First-principles data

At the GGA-PBEsol level, the (100) surface of ZrHgS2 in C2/c (6.2 Å film) shows an E$_{vac}$ − E$_{CBM}$ of 4.6 eV.

According to r²SCAN, the (11$\bar{2}$0) surface plane of Ca$_{2}$NH in #166 (14.1 Å film) has an E$_{vac}$ − E$_{CBM}$ of 1.4 eV.